formula & case & theory & remark & energy relative to AbA BaB stacking [meV per unit cell] & vertical separation between the closest atomic planes of neighboring layers [Å] \\
\hline
monolayer H-MoSTe (S–Mo–Te, S side down) stacked on monolayer WSe2 in the AbA CbC configuration & anion positions in capital letters, lowest plane first, strained to remove the lattice mismatch & rev-vdW-DF2 & not checked against measurements; sensitive to the choice of valence shells & 10.01 & 3.067 \\